Calculations on HfSn4SSe9 [#8] with PET-MAD-S 1.6+D3(BJ) (machine-learned potential) yield a V/N of 25.7 A^3/atom.

With r²SCAN+D3(BJ), we obtain for Ca3Ag2Zn7 [#166] a V/N of 18.5 A^3/atom.